First-principles data

Calculations on Na$_2$MgSi in P6$_3$/mmc (temperature: 300) with derived from AMSET without the carriers' screening of phonons (r2SCAN's bands fitted to HSE06's, with spin-orbit coupling), and from the phonons' Boltzmann equation (r2SCAN+rVV10) yield a ZT_max (p-type, T = 600 K, κ$_{ph}$ scaled from 300 K) of 1.16. With r2SCAN meta-GGA, we obtain for Cs$_4$RbSiBiAs$_2$ in P2$_1$/m a ρ of 4.34 g/cm3, an energy relative to competing phases of 22 meV/atom and an atomization energy per atom of 2.33 eV/atom.